Computed values

| Formula | Symmetry | Functional | Reflectivity at 450 nm [%] | Reflectivity at 550 nm [%] | Reflectivity at 633 nm [%] | Reflectivity at 650 nm [%] |
|---|---|---|---|---|---|---|
| As₄Ca₂Rh₃Zn | P4̄m2, No. 115 | DFT (r2SCAN) | 31 | 43 | 53 | 56 |
| YSc2Ag4Si4 | Immm | DFT (r2SCAN) | 48 | 52 | 50 | 50 |
| MnTa₄W | P4/mmm, No. 123 | DFT (r2SCAN) | 57 | 58 | 57 | 57 |
| Rh₄ScZr₃ | Pmmm, No. 47 | DFT (r2SCAN) | 34 | 39 | 50 | 52 |